First-principles data

wurtzite GaN (P6₃mc, hexagonal), nitrogen–hydrogen complex (Nᵢ–Hᵢ), overall spin moment 1 μB when the defect charge is +1, 0 μB when it is 0; DD-r2SCAN (remark: such values missed their lab check); full width at half maximum of the emission band at 0 K for electron capture at charge +1: 0.42 eV; photoluminescence linewidth at 0 K for recombination of a valence-band hole with the defect in charge state 0: 0.51 eV
HfZrO4 (Pc), Fe on Hf's site, net spin 6 μB at charge 0 and 5 μB at charge -1; HISS (remark: the same atoms are lower as another defect; the spin is unsure; such values missed their lab check); full width at half maximum of the emission band at 0 K for electron capture at charge 0: 0.57 eV
diamond cubic Si (Fd-3m), B on Si's site next to interstitial Si, net spin 1 μB at charge 0 and 0 μB at charge -1; DD-r2SCAN (remark: one charge is never the lowest (negative U); such values missed their lab check); photoluminescence linewidth at 0 K for recombination of a valence-band hole with the defect in charge state -1: 0.16 eV
theta-Al2O3 (C2/m), N on O's site, on the O site with 3 Al neighbours at a mean 1.79 Å, net spin 1 μB at charge 0 and 0 μB at charge -1, in a metastable form at charge -1; HISS (remark: such values missed their lab check); full width at half maximum of the emission band at 0 K for electron capture at charge 0: 0.78 eV; photoluminescence linewidth at 0 K for recombination of a valence-band hole with the defect in charge state -1: 0.77 eV
4H-SiC, carbon–magnesium complex (Cᵢ–Mg_{Si}), at the k site of Si, total magnetic moment 1 μ_B for q = -1 and 0 μ_B for q = -2; DFT (r2SCAN) (remark: such values missed their lab check); photoluminescence linewidth at 0 K for recombination of a valence-band hole with the defect in charge state -2: 0.44 eV
C (Fd-3m), vacancy of C next to interstitial H, net spin 1 μB at charge 0 and 2 μB at charge -1; HISS (remark: may be a broken-symmetry spin state; such values missed their lab check); full width at half maximum of the emission band at 0 K for electron capture at charge 0: 0.24 eV; photoluminescence linewidth at 0 K for recombination of a valence-band hole with the defect in charge state -1: 0.26 eV
cubic Y₂O₃ (Ia3̄, cubic), nickel substituting for yttrium (Ni_{Y}), 6-coordinate Y site, mean Y–O bond length 2.28 Å, spin-only moments 1 μB (charge -2) and 0 μB (charge -3), charge -2 in a higher-lying local minimum; DFT (r2SCAN) (remark: it has rearranged away from the named sites; the host also self-traps holes; such values missed their lab check); photoluminescence linewidth at 0 K for recombination of a valence-band hole with the defect in charge state -3: 0.47 eV
β-Ga₂O₃ (C2/m, monoclinic), vacancy–hafnium complex (V_{Ga}–Hf_{Ga}), at Ga sites with 4 O neighbors (average 1.84 Å) and 4 O neighbors (average 1.84 Å), spin moment 1 μB in the -1 charge state and 0 μB in the -2 charge state, with the -2 charge state in a metastable structure; HISS (remark: it has rearranged away from the named sites; one charge is never the lowest (negative U); such values missed their lab check); full width at half maximum of the emission band at 0 K for electron capture at charge -1: 0.59 eV